Computed values

With r2SCAN, we obtain for a Σ5 (001) twist bicrystal of bcc Mo with Sn at the interface (replacing Mo, 2.01 solute atoms per nm²) a shortest Sn-Mo distance of 2.77 Å, a Bader charge of the Sn solute of -0.15 e and an expansion normal to the boundary, relative to the clean one of 0.10 Å.
With r2SCAN, we obtain for a Ga atom (bonded to 5 O; 2.51 Å from the defect) at interstitial H (charge +1; as a hydroxyl; nearest metals Zn at 2.4 Å, Ga at 2.5 Å, In at 2.7 Å, Zn at 2.8 Å and Zn at 2.9 Å) in amorphous mixed oxide of indium, gallium and zinc in the atomic proportions 1:2:1 (remark: such values missed their lab check; a learned potential made the glass) a quadrupole coupling C_Q of ⁷¹Ga of -12.9 MHz and a field-gradient asymmetry η of 0.59.
With PBEsol (partly with r²SCAN force constants) + T-matrix and Boltzmann transport, we obtain for a substitutional arsenic impurity at the oxygen site in ZnInGaO4 [R3m, no. 160] (ordered structure, O site coordinated by 1 Ga and 3 Zn, neutral charge state, 1 unpaired electron, directionally averaged) (remark: the same calculation in r2SCAN missed its lab check; leaves out scattering by the defect's spin or reorientation; the real, disordered material conducts heat much less well) a threshold defect concentration (lowering the lattice thermal conductivity at 300 K by 10%) of 7.9e+18 cm⁻³ and a threshold defect concentration (lowering the lattice thermal conductivity at 300 K by 50%) of 1.7e+20 cm⁻³.
With r²SCAN ΔSCF on HSE06 geometries, we obtain for an added S atom (bonded to 1 O at 1.64 Å, 1 In at 2.69 Å and 2 Hf at 2.71 to 2.74 Å; 2.6 Å into the amorphous HfO2 from the interface) at an O vacancy with added S (charge +2; 2.6 Å into the amorphous HfO2 from the interface) in a stack of amorphous HfO2/amorphous In2O3 heterostructure (remark: atoms' shifts narrowly missed their lab check; one small model of the interface; includes a wider rearrangement of the stack) a core-level S 2p3/2 binding energy (from the valence band maximum of amorphous In2O3, calibrated to one measured line) of 161.58 eV.
Calculations on gaseous IrO2(OH) (name: hydroxodioxoiridium) with G0W0@ωB97X-D3(BJ)//ωB97X-D3(BJ) (remark: not checked against measurements) yield a binding energy of occupied level 7 (counted from the highest, with levels of like energy grouped) of 15.8 eV, a binding energy of occupied level 8 (counted from the highest, with levels of like energy grouped) of 16.8 eV, a binding energy of occupied level 9 (counted from the highest, with levels of like energy grouped) of 18.2 eV, a binding energy of occupied level 10 (counted from the highest, with levels of like energy grouped) of 29.6 eV and a binding energy of occupied level 11 (counted from the highest, with levels of like energy grouped) of 31.4 eV.
Calculations on an O atom (bonded to 1 In, 1 Ga and 2 Zn; to 1 In and 3 Zn without the defect; 2.64 Å from the defect) at an O vacancy holding one H (charge -1; as H on metal; the missing O was bonded to 1 In, 1 Ga and 2 Zn; nearest metals Ga at 1.5 Å, Zn at 1.9 Å, In at 2.0 Å, Zn at 2.7 Å and Zn at 2.8 Å) in amorphous mixed oxide of indium, gallium and zinc in the atomic proportions 5:1:6 with LAK on r²SCAN geometries (remark: such values missed their lab check; a learned potential made the glass; it may ionize in a larger cell; metals trap two of the electrons, and in HSE06 such forms are almost never as stable as charge +1) yield a quadrupole coupling C_Q of ¹⁷O of -1.95 MHz.
Calculations on C on N's site next to Zr on Al's site in wurtzite AlN [P63mc] (in its lowest form at each charge) with r2SCAN (remark: not checked against measurements) yield a relaxation volume (charge -1, Fermi level at the valence band top) of 13.3 Å³, a relaxation volume (charge -1, Fermi level at the conduction band bottom) of 6.6 Å³, a slope of the formation energy with tensile biaxial strain in the (001) plane (charge -1, Fermi level at the valence band top) of -480 meV/%, a slope of the formation energy with tensile strain under uniaxial stress along [100] (charge -1, Fermi level at the valence band top, minimum over orientations) of -195 meV/% and a slope of the formation energy with tensile strain under uniaxial stress along [100] (charge -1, Fermi level at the valence band top, maximum over orientations) of -160 meV/%.
With ωB97X-D3(BJ), we obtain for the reactant complex for gas-phase oxidative addition of H2O to Ru(CH2CHCH2)2 to give RuH(CH2CHCH2)2(OH) (spin singlet) an entropy at 298 K and 1 bar relative to the separated reactants of -139.5 J/(mol K) and a total Hirshfeld charge on the first reactant's atoms of -0.17 e.
With r²SCAN on r²SCAN+rVV10 geometries, we obtain for a surface O atom (bonded to 2 Hf, and to Ta of the adsorbate; 1.0 Å below the adsorbate-free surface's top heavy atom) beside the adsorbed product of the step O-H* + Ta(NtBu)(NEt2)3 → O-Ta(NtBu)(NEt2)2* + HNEt2 on am-HfO2 with a surface OH concentration of 6.7 per nm² (θ = 0.84 nm⁻²) (remark: one small patch, and a learned potential made the glass; the product may have lower forms) a Bader charge of O (ground state) of -1.31 e and a Bader charge of O (with the core hole, counting its charge) of -0.79 e.
With HSE06 (relaxed in HSE06), we obtain for H_i defect in amorphous In-Si oxide, cation ratio In:Si = 14:1 (simulation cell of 152 atoms, sample ID 1, Fermi level at the conduction band bottom, energies vs. ½H2) (remark: a learned potential made the glass; not checked against measurements) a formation energy at the most stable site (charge +1) of -1.42 eV, a formation energy at the most stable site (charge -1, counting only the hydride at -1) of 0.95 eV and a formation energy at the most stable site (charge -1, as a hydroxyl beside two trapped electrons) of 0.99 eV.
With PBE0-D3(BJ)/SMD//B3LYP-D4, we obtain for F⁻-induced Si–O bond scission in the SiO2 model cluster SiF3-OSi(OH)3 in water (A-type (associative) path, +1 explicit H2O, 1 M etchant) (remark: this method missed its lab check; with so few waters the separated reactants lie too high, so the etchant seems too reactive) a Gibbs energy of the reactant complex relative to the separated reactants (25 °C) of -21.5 kJ/mol, a Gibbs energy of the first transition state relative to the separated reactants (Si-F forms, 25 °C) of -17.4 kJ/mol, a Gibbs energy of the first intermediate relative to the separated reactants (adduct, 25 °C) of -71.2 kJ/mol, a Gibbs energy of the second transition state relative to the separated reactants (Si-O forms, 25 °C) of -44.8 kJ/mol, a Gibbs energy of the second intermediate relative to the separated reactants (adduct, 25 °C) of -52.6 kJ/mol and a Gibbs energy of the third transition state relative to the separated reactants (Si-O breaks and H transfer, 25 °C) of 0.5 kJ/mol.
With r2SCAN, we obtain for an ordered alloy with Pt on 1 of 16 Cu sites in Cu [Fm-3m] (neutral Cu15Pt cell of symmetry Im-3m, in tension along [110], other stresses relaxed) a transverse strain (perpendicular to the load and to [001], at 1% tensile strain) of 0.1 %, a transverse strain (perpendicular to the load and to [001], at 2.5% tensile strain) of 0.4 %, a transverse strain (perpendicular to the load and to [001], at 5% tensile strain) of 0.8 %, a transverse strain (perpendicular to the load and to [001], at 6.2% tensile strain) of 1.1 %, a transverse strain (perpendicular to the load and to [001], at 7.5% tensile strain) of 1.4 % and a transverse strain (perpendicular to the load and to [001], at 8.8% tensile strain) of 1.8 %.
With PBEsol, we obtain for a single Ni adatom at a triangular-microfacet step edge (B step) on the (111) face of Rh (remark: the same calculation in r2SCAN+rVV10 missed its lab check on metal adatoms) an adsorption energy at the step's foot, from the free atom (negative if bound) of -5.109 eV.
With r2SCAN, we obtain for an O atom (neighbours Ga at 1.93 Å (which has 5 O), In at 2.13 Å (5 O), In at 2.14 Å (5 O); 2.8 Å from the defect) at an O vacancy (charge 0; the missing O was bonded to 2 In and 1 Ga; nearest metals Ga at 1.7 Å, In at 1.9 Å, In at 2.4 Å, In at 3.0 Å and Ga at 3.1 Å) in amorphous In-Ga mixed oxide with a molar In-to-Ga ratio of 2:1 (remark: such values missed their lab check; a learned potential made the glass) a quadrupole coupling C_Q of ¹⁷O of 4.22 MHz and a field-gradient asymmetry η of 0.26.
Calculations on the aqueous cleavage of the Si-O bond of Si(OH)3-OSO2OH (a cluster model of SiO2 in sulfuric acid) by water (helped by NH3) (plus 3 explicit H2O, etchant conc. 1 M, proceeding associatively) with PBE0-D3(BJ)/SMD//B3LYP-D4 (remark: this method missed its lab check) yield a Gibbs energy of the reactant complex relative to the separated reactants (25 °C) of -101.1 kJ/mol, a Gibbs energy of the first transition state relative to the separated reactants (Si-O forms, 25 °C) of -64.9 kJ/mol, a Gibbs energy of the intermediate relative to the separated reactants (adduct, 25 °C) of -80.4 kJ/mol, a Gibbs energy of the second transition state relative to the separated reactants (Si-O breaks, 25 °C) of -64.7 kJ/mol and a Gibbs energy of the product complex relative to the separated reactants (25 °C) of -107.3 kJ/mol.
With r2SCAN, we obtain for O_i near the a-Al2O3/bixbyite In2O3(001) interface (a-Al2O3, 2.7 Å from interface 2, neighbours 1 Al + 1 In + 1 O at q = +2, 2 Al + 2 In at q = -2) (remark: one site in one model; a metastable level in HSE06; the defect moves or rebonds away from this site; not converged with the cell's size; its depth differs with its charge; the same calculation in HSE06 missed its lab check) a transition level above valence band of bixbyite In2O3 (0/-1) of 1.63 eV.